DFT results

Within PBEsol with spin–orbit coupling + Landauer transport, the Mg impurity in a Σ7 [$\bar{1}$11](321) symmetric tilt boundary of FCC Ir (substitutional at Ir site, 1.21 solute atoms/nm²) (remark: the same calculation in r2SCAN missed its lab check on pure metals' clean boundaries; may not be converged) is found to have a solute contribution to the specific grain boundary resistance of 0.041 fΩ m², a resistance–area product (RA) of 0.784 fΩ m², a mean electron reflection probability of 60.0 % and a Landauer conductance per unit area of 0.7651 ×10¹⁵ S/m².